F2MoO6Zr2 (space group Cmm2) by r2SCAN, of the electrons alone, at long wavelengths => optical birefringence 0.528, index of refraction 2.141
AlCl4Li (space group I-4) by r2SCAN+rVV10 => theoretical direct gap Eg^dir 6.54 eV